Mn1 N1 V1 (110) [No. 109], 7.0 Å thick film | PBE | mean nearest-neighbor separation: 1.873 angstrom | height difference between the highest and lowest nuclei in the film: 5.801 angstrom | minimum interatomic distance: 1.791 angstrom
C1 N2 Nb1 Ti2 [No. 44], nitrogen-site phosphorus (PN) (site 2 of 2), dopant: P, 25% | r2SCAN | lattice parameter along the a axis: 3.145 angstrom | lattice constant b: 4.493 angstrom | cell length c: 9.531 angstrom | average nearest-neighbor distance at the 6-coordinate dopant site: 2.421 angstrom | relative change in volume per atom: 10.43 %
Cd1 Mg1 S1 Te1 [No. 156], cadmium-site silver (AgCd), doped with 25% silver, biaxially strained by +1% in the ordered crystal's own (0001) plane | PBE | lattice parameter along the a axis: 4.427 angstrom | cell length c: 7.088 angstrom | average nearest-neighbor distance at the 4-coordinate dopant site: 2.684 angstrom | relative change in volume per atom: -0.028 %
PdNb2S6 [C2/m], sheet, 1 layer | rev-vdW-DF2 | DOS within ~0.2 eV of E$_F$: 0.171 states/eV per atom
Ti5SiN8 [I-4], neutral Li interstitial, 28-atom cell | revTPSS (remark: doubtful) | net spin magnetic moment per cell: 0.185 μ_B | highest spin moment of any atom: 0.023 μ_B
Ga7AsSb6 [Cm], Sn substituting for Sb (site 3 of 6), 1 in 18 | r2SCAN (remark: doubtful) | DOS within ~0.4 eV of E$_F$: 0.086 states/eV per atom
Ag2 Ga1 In1 Te4 [No. 82] | SevenNet-l3i5+D3(BJ) (machine-learned potential) | energy relative to the composition-weighted average of AgInTe$_2$ and AgGaTe$_2$ in their I-42d forms: 1.265 meV/atom
Ba3 Cd2 Sb4 (010) [No. 12], 7.4 Å thick film | PBE | surface energy: 0.52 J m-2
Cd1 Hg1 S2, (11-20)-cut slab, thickness ≈ 8 Å | HSE06 | IP: 6.51 eV
YInAlN3 [P3m1], O substituting for N (next to 3 Al and 3 Y), 1 in 12 | PBE | lattice parameter along the a axis: 3.245 angstrom | cell length c: 7.949 angstrom | average nearest-neighbor distance at the 6-coordinate dopant site: 2.340 angstrom | relative change in volume per atom: -0.031 %
Sb2Se3, Sn substituting for Sb in a sheet, 1 in 14 | PBE (remark: doubtful: it includes the strain energy of another functional's geometry) | ΔE$_{sub}$: -0.05 eV
As2 Ga5 In1 Sb4 [No. 1], neutral native antimony interstitial ($\mathrm{Sb_{i}}$), supercell size: 24 atoms | PBE | greatest distance moved by any host atom: 1.816 angstrom
D022 TaAl3 [I4/mmm] | PBEsol | lattice parameter along the a axis: 3.830 angstrom | cell length c: 8.504 angstrom; vs observed: a = 5.433 Å (D0_22, enlarged cell, a is sqrt2 times conventional)
PdPtSTe [R3m], sheet, 2 layers | LDA (remark: doubtful) | WF: 5.89 eV
Si [I41/amd], neutral H interstitial, under +1% of biaxial strain in the (001) plane, 32-atom cell | GFN1-xTB (tight binding) | computed maximum gap around the Fermi energy: 0.383 eV | computed occupied-unoccupied gap: 0.000 eV; vs observed: undoped Si (phase not stated): band gap 1.12 eV (298 K, indirect, bulk)
3R-WS2 [R3m], sheet, 1 layer | PET-OMAD-S+D3(BJ) (machine-learned potential) | cleavage energy: 0.92 J m-2
Al1 In3 Pt2 (010) [No. 65], 12.5 Å thick film | PBEsol | mean nearest-neighbor separation: 2.620 angstrom | height difference between the highest and lowest nuclei in the film: 11.66 angstrom | minimum interatomic distance: 2.535 angstrom
CrB-type tantalum monoboride | PBE (remark: doubtful: it includes the strain energy of another functional's geometry) | ΔE$_f$: -0.84 eV per atom
Ge1 Si3 [No. 166], neutral missing germanium atom (VGe), supercell size: 32 atoms | PBEsol | DOS within ~0.4 eV of E$_F$: 0.496 states/eV per atom
chalcopyrite zinc tin antimonide (110), 6.6 Å thick film | AM05 | WF: 4.51 eV
Sn2F3I [Cmcm], (110) surface, 4.1 Å film | PBEsol+D3 | surface energy: 0.29 J m-2
Cs1 La2 Rb1 Si8 [No. 5] | PBEsol | ΔE$_f$: -0.18 eV per atom
Ga2 In1 P3 [No. 186], neutral gallium on the phosphorus site (GaP) (next to 4 Ga), supercell size: 36 atoms | r2SCAN | mean outward NN displacement Δr around the defect: 0.068 angstrom | greatest distance moved by any host atom: 0.079 angstrom
Al2 As1 P1 (11-20) [No. 160], 6.0 Å thick film | PBE | computed energy band gap: 0.37 eV
rock-salt magnesium sulfide | BLYP | computed energy band gap: 2.64 eV
H1 Ta1 V1 (010) [No. 8], 4.8 Å thick film | WC | WF: 3.20 eV
H4 Mg3 O5 [No. 164], neutral missing hydrogen atom (VH) (site 2 of 2), supercell size: 48 atoms | PBE+D3(BJ) (remark: doubtful: the moment doesn't fit the electron count, so bands are partly filled on this k-mesh) | net spin magnetic moment per cell: 0.753 μ_B | highest spin moment of any atom: 0.391 μ_B
ZrNi4Sn [F-43m], Sb substituting for Sn, 1 in 4 | PET-OMat-S (machine-learned potential) | ΔE$_{sub}$: 0.33 eV
Al1 Ga1 In2 O6 [No. 146] | PBEsol | volume per atom: 10.6 Å³ per atom
C1 Si3 [No. 31], carbon-site boron (BC), 1/8 substitution | PBEsol | DOS within ~0.4 eV of E$_F$: 0.138 states/eV per atom
hexagonal tungsten carbide, carbon-site phosphorus (PC), 1/18 substitution | PBE | DOS within ~0.4 eV of E$_F$: 0.130 states/eV per atom
B1 Sc1 Se3 (100) [No. 119], 5.4 Å thick film | LDA (remark: doubtful: it includes the strain energy of another functional's geometry) | surface energy: 0.94 J m-2